| Crystal | Symmetry | Case | experiment | Method | Remark | Result |
|---|---|---|---|---|---|---|
| monoclinic Nb3TaAs4Se4 | C2 | - | - | r2SCAN+SOC | - | density of states within about 0.4 eV of the Fermi level 0.540 states/eV per atom |
| rhombohedral AuCuBr6 (gold copper bromide) | R-3 | - | - | r2SCAN+D3(BJ) | doubtful: it includes the strain energy of another functional's geometry | formation energy -0.32 eV/atom |
| Ir2CoZn | C2/m | spins 120° spiral | - | LDA | - | density of states within about 0.4 eV of the Fermi level 1.186 states/eV per atom; largest spin moment on one atom 0.000 μB |
| trigonal CuAuAgSn2 intermetallic | P3m1 | - | - | AM05 | - | volume 19.9 Å³/atom |
| In2NbVO8 | P2 | - | - | WC | doubtful | hole mass (harmonic mean over directions) 1.246 m_e |
| tetragonal Pb4GeS5 | I4 | -1.6% biaxial strain in the (001) plane | - | r2SCAN | - | volume 25.0 Å³/atom |
| orthorhombic VWB2 (vanadium tungsten boride) | Amm2 | - | - | LDA+SOC | - | density of states within about 0.2 eV of the Fermi level 0.452 states/eV per atom; mean Fermi velocity 4.522 10⁵ m/s |
| tetragonal Pd2AuTl intermetallic | P42/mmc | - | - | r2SCAN | - | density 14.60 g/cm³; mean distance to the nearest neighbour 2.830 Å; lattice constant a 6.759 Å; lattice constant c 6.115 Å |
| cubic SrGeH6 | Fm-3m | - | - | r2SCAN | - | hole mass (harmonic mean over directions) 0.920 m_e; shear modulus (Hill average) 12.40 GPa; Young's modulus (Hill average) 32.41 GPa; elastic constant C11 71.08 GPa; elastic constant C12 6.29 GPa |
| triclinic Ga2Zn3CdAg2S8 | P1 | at 4 GPa | - | revPBE0 | - | calculated band gap 3.64 eV |
| BaSrCa2S8 | P422 | - | - | SCAN | doubtful | electron effective mass 0.61 m_e |
| Co2Cu5Al | R-3m | -0.75% uniaxial strain along [0001] | - | PBEsol | - | mean transverse strain 0.177 % |
| YSb | P4/mmm | - | YSb (NaCl type, Fm-3m): formation enthalpy = -53 kcal/mol, or -1.15 eV/atom | OFR2 | - | formation energy -0.90 eV/atom |
| InBi2S4 | Pbam | - | - | PBEsol | - | lattice constant a 7.182 Å; lattice constant b 11.92 Å; lattice constant c 3.850 Å; density 6.658 g/cm³; mean distance to the nearest neighbour 2.673 Å |
| Cs3SF | Pm-3m | - | - | PBEsol | - | calculated band gap 2.09 eV |
| hexagonal ScAgNiGa intermetallic | P63mc | - | - | PBEsol | - | formation energy -0.44 eV/atom |
| tetragonal Ir8Li3ZnGe4 (iridium lithium zinc germanide) | I4/mmm | - | - | r2SCAN | - | density of states within about 0.4 eV of the Fermi level 0.209 states/eV per atom |
| orthorhombic SnCoFeCuGe | Pmma | spins 90° spiral | - | HSE06 | - | largest spin moment on one atom 2.664 μB |
| rhombohedral Mo3Pt2Cu3 intermetallic | R32 | - | - | optB88-vdW | - | density of states within about 0.2 eV of the Fermi level 0.563 states/eV per atom |
| orthorhombic ScNaSnS4 (scandium sodium tin sulfide) | Imma | - | - | PBEsol | - | lowest optical phonon at the zone centre (negative if imaginary) 53.05 cm⁻¹ |
| orthorhombic YSc2Ge4 (yttrium scandium germanide) | Immm | - | - | r2SCAN | - | calculated band gap 0.00 eV |
| TaNb3W2Mo6 | Immm | at 9 GPa | - | r2SCAN | - | density of states within about 0.4 eV of the Fermi level 0.470 states/eV per atom |
| cubic Re3Ge (rhenium germanide) | Pm-3n | - | - | rev-vdW-DF2 | - | volume 14.9 Å³/atom |
| tetragonal ZrNbMn2 intermetallic | P4/mmm | - | - | PBEsol | - | magnetic moment 0.09 μB/atom |